First-principles data

| Compound | Space group | Case | Functional | Remark | Result |
|---|---|---|---|---|---|
| In2GeSiO7 | Cm | - | DFT-HSE06 | - | calculated direct gap Eg,dir 4.335 eV |
| BaLaGaO4 | I4mm | -1.5% uniaxial strain along [001] | DFT-PBE | - | a 3.992 Å; unit-cell parameter c 12.80 Å; calculated density 6.674 g/cm³; average nearest-neighbour interatomic distance 2.168 Å; shortest bond length from O to its first coordination sphere 2.001 Å; average transverse strain 0.523 % |
| ordered Ba0.5Sr0.5TiO3 | I4mm | applied [001]–[100] shear of +3% | DFT-PBE | - | τ_shear 2.314 GPa |
| strontium hafnium manganese oxide Sr2HfMnO6 | P4/mmm | (001) biaxial strain, ε = -1.2% | RPBE | not the ground state; doubtful | DOS within ~0.2 eV of EF 0.117 states/eV per atom; spin polarization near the Fermi level 74.02 % |
| lanthanum scandium aluminum oxide LaScAl2O6 | I-42m | - | MACE-MPA-0 (machine-learned potential) | - | mean atomic volume 10.4 Å³ per atom |
| TiSi3O8 | R3m | - | DFT (LDA) | - | calculated band gap 4.30 eV |
| calcium magnesium titanium oxide CaMgTi2O6 | Imm2 | - | DFT-PBE | - | me* 0.88 m_e |
| W3Mn3Pt2 | P-6m2 | +1.5% biaxial strain in the (11-20) plane | DFT-PBEsol | - | a 5.514 Å; unit-cell parameter c 4.300 Å; calculated density 16.46 g/cm³; average nearest-neighbour interatomic distance 2.580 Å; shortest bond length from Mn to its first coordination sphere 2.477 Å; longest Mn–neighbour distance in the first coordination sphere 3.012 Å |